DFT results

DFT (r2SCAN) gives Ba6ZrS8(3 1 1) surface (space group Fm-3m) a surface energy σ of 0.60 J m-2. DFT (r2SCAN) gives Cd2Ge2AsP3(1 0 1) surface (space group C2) a surface energy σ of 0.70 J m-2.